{"compound": "sodium copper nitride (Na2CuN)", "space_group": "P-3m1, No. 164", "method": "r2SCAN meta-GGA", "density [g/cm³]": 3.29, "energy above competing phases [meV/atom]": 21, "cohesive energy [eV/atom]": 2.74}
{"compound": "rhenium aluminum germanide (ReAlGe)", "space_group": "P4/nmm, No. 129", "method": "r2SCAN meta-GGA", "bulk modulus [GPa]": 206}
{"compound": "CsSc3O5", "space_group": "Pmmm", "method": "DFT (PBEsol)", "energy of formation [eV per atom]": -3.21}
{"compound": "Hf12C8As3", "space_group": "P63/mcm", "method": "r2SCAN meta-GGA", "volume [Å³ per atom]": 14.7}